{"formula": "CuInSTe(010) surface", "sg": "Cc, No. 9", "case": "12.4 Å thin film", "xc": "HSE03", "remark": "doubtful: it includes the strain energy of another functional's geometry", "specific surface energy [J/m2]": 0.3}
{"formula": "ordered CdSe₀.₇₅Te₀.₂₅", "sg": "P-4m2, No. 115", "case": "neutral tellurium on the selenium site (site 2 of 2), 32-atom supercell, referenced to the pure elements", "xc": "vdW-DF3-opt1", "remark": "doubtful: it includes the strain energy of another functional's geometry", "formation energy E_f [eV]": 0.4}